aqueous acid attack by H₃O⁺ on cluster-modeled low-k organosilicate (Si(CH₃)₃-OH) with hydrolytic Si-O bond rupture (1 M etchant, +3 explicit H2O, direct reaction, no adduct formed) was studied in ωB97M-V/SMD//B3LYP-D4 (remark: this method missed its lab check; a structure keeps a stray imaginary mode; probably too high, as the hydronium must stay beside the bond), where its Gibbs energy of the product complex relative to the separated reactants (25 °C) equals 27.3 kJ/mol.
Within LC-ωPBE-D3(BJ)/SMD//B3LYP-D4, the aqueous cleavage of the Ga-O bond of Ga(OH)2(H2O)-OGa(OH)2(H2O) (a cluster model of Ga2O3) by HF2⁻ (3 further explicit waters, etchant at 1 mol/L, a path on which the metal first binds the new group) (remark: this method missed its lab check; includes the metal's uptake of water; the metal may hold too few waters; forms with a further bridge, which can be much lower, were left out) is found to have a Gibbs energy of the product complex relative to the separated reactants (25 °C) of -10.2 kJ/mol.
Al-O bond breaking by NH₃(aq) in Al₂O₃ modeled as an Al(OH)₂(H₂O)-OAl(OH)₂(H₂O) cluster (3 extra explicit H2O, [etchant] = 1 M, incoming ligand coordinates to the metal first) was studied in ωB97M-V/SMD//B3LYP-D4 (remark: this method missed its lab check; includes the metal's uptake of water; the metal may hold too few waters; forms with a further bridge, which can be much lower, were left out), where its Gibbs energy of the product complex relative to the separated reactants (25 °C) equals -4.5 kJ/mol.
the NH₃-facilitated reaction of water with SiH₂(OH)-SiH₃ (a silicon cluster model) that breaks the Si–Si bond in aqueous solution (with 3 extra explicit water molecules and 1 M etchant, via an associative route) was studied in PBE0-D3(BJ)/SMD//B3LYP-D4 (remark: this method missed its lab check), where its Gibbs energy of the product complex relative to the separated reactants (25 °C) equals -72.4 kJ/mol.
Within r²SCAN-D4/SMD//B3LYP-D4, F⁻ attack on SiF₃-C(SiH₃)₃ (a cluster representing SiC or SiCO) with Si–C cleavage in water (with 3 extra explicit water molecules and 1 M etchant, via an associative route) (remark: this method missed its lab check) is found to have a Gibbs energy of the product complex relative to the separated reactants (25 °C) of -105.0 kJ/mol.
the aqueous cleavage of the Ge-O bond of Ge(OH)-OGeOH (a cluster model of GeO) by OH⁻ (3 further explicit waters, etchant at 1 mol/L, associative path) was studied in ωB97M-V/SMD//B3LYP-D4 (remark: this method missed its lab check), where its Gibbs energy of the product complex relative to the separated reactants (25 °C) equals -47.0 kJ/mol.
the aqueous cleavage of the Si-O bond of SiF3-OSiH3 (a cluster model of SiO2) by acid hydrolysis with H3O⁺ (6 further explicit waters, etchant at 1 mol/L, associative path) was studied in PBE0-D3(BJ)/SMD//B3LYP-D4 (remark: this method missed its lab check; probably too high, as the hydronium must stay beside the bond), where its Gibbs energy of the product complex relative to the separated reactants (25 °C) equals 32.3 kJ/mol.
the aqueous cleavage of the Sn-O bond of Sn(OH)3-OGa(OH)2(H2O) (a cluster model of an oxide of In, Ga, Zn or Sn, such as IGZO or ITO) by H2O2 (keeping its O-O bond) (3 further explicit waters, etchant at 1 mol/L, a path on which the metal first binds the new group) was studied in PBE0-D3(BJ)/SMD//B3LYP-D4 (remark: this method missed its lab check; includes the metal's uptake of water; the metal may hold too few waters; forms with a further bridge, which can be much lower, were left out), where its Gibbs energy of the product complex relative to the separated reactants (25 °C) equals -29.5 kJ/mol.
aqueous-phase scission of the molybdenum–oxygen bond in MoO₂(OH)-OMoO₂OH (a molecular model for MoO₃) by the HF₂⁻ ion (6 extra explicit H2O, [etchant] = 1 M, incoming ligand coordinates to the metal first) was studied in ωB97M-V/C-PCM//B3LYP-D4 (remark: this method missed its lab check; includes the metal's uptake of water; the metal may hold too few waters; forms with a further bridge, which can be much lower, were left out), where its Gibbs energy of the product complex relative to the separated reactants (25 °C) equals -74.5 kJ/mol.
the aqueous cleavage of the Si-Si bond of SiF3-SiH2SiH3 (a cluster model of silicon) by OH⁻ (3 further explicit waters, etchant at 1 mol/L, associative path) was studied in DLPNO-CCSD(T)/CBS//B3LYP-D4 plus ωB97M-V/SMD solvation (remark: this method missed its lab check), where its Gibbs energy of the product complex relative to the separated reactants (25 °C) equals -173.2 kJ/mol.
Within PBE0-D3(BJ)/SMD//B3LYP-D4, aqueous-phase scission of the aluminum–oxygen bond in AlF₂(H₂O)-OAl(OH)₂(H₂O) (a molecular model for Al₂O₃) by the HF₂⁻ ion (3 extra explicit H2O, [etchant] = 1 M, incoming ligand coordinates to the metal first) (remark: this method missed its lab check; includes the metal's uptake of water; the metal may hold too few waters; forms with a further bridge, which can be much lower, were left out) is found to have a Gibbs energy of the product complex relative to the separated reactants (25 °C) of -43.5 kJ/mol.
Within DLPNO-CCSD(T)/CBS//B3LYP-D4 plus ωB97M-V/SMD solvation, the aqueous cleavage of the Si-Cl bond of Si(SiH3)3-Cl (a cluster model of silicon after a halogen's etch) by acid hydrolysis with H3O⁺ (1 further explicit water, etchant at 1 mol/L, direct path with no adduct) (remark: this method missed its lab check; a structure keeps a stray imaginary mode; with so few waters the separated reactants lie too high, so the etchant seems too reactive) is found to have a Gibbs energy of the product complex relative to the separated reactants (25 °C) of 78.2 kJ/mol.
Within PBE0-D3(BJ)/SMD//B3LYP-D4, the breaking of the Ge-O bond in a cluster model of GeO₂, Ge(OGeH₃)₂(OH)-OGeH₃, on reaction with F⁻ in the aqueous phase (with 3 extra explicit water molecules and 1 M etchant, via an associative route) (remark: this method missed its lab check) is found to have a Gibbs energy of the product complex relative to the separated reactants (25 °C) of 29.5 kJ/mol.
Within PBE0-D3(BJ)/SMD//B3LYP-D4, the aqueous cleavage of the Si-Si bond of Si(SiH3)F2-SiH3 (a cluster model of silicon) by HF2⁻ (6 further explicit waters, etchant at 1 mol/L, associative path) (remark: this method missed its lab check) is found to have a Gibbs energy of the product complex relative to the separated reactants (25 °C) of -104.0 kJ/mol.
Zr-N cleavage by aqueous HF₂⁻ etchant on surface-oxidized Zr nitride (surface cluster model Zr(OH)₃-NHZr(OH)₃) (3 extra explicit H2O, [etchant] = 1 M, incoming ligand coordinates to the metal first) was studied in ωB97M-V/SMD//B3LYP-D4 (remark: this method missed its lab check; includes the metal's uptake of water; the metal may hold too few waters; forms with a further bridge, which can be much lower, were left out), where its Gibbs energy of the product complex relative to the separated reactants (25 °C) equals -281.4 kJ/mol.
the aqueous-phase scission of the Si–Si bond in Si(OH)₃-Si(OH)₃ (a molecular model of silicon) by HF (with 3 extra explicit water molecules and 1 M etchant, via an associative route) was studied in ωB97M-V/C-PCM//B3LYP-D4 (remark: this method missed its lab check), where its Gibbs energy of the product complex relative to the separated reactants (25 °C) equals -138.4 kJ/mol.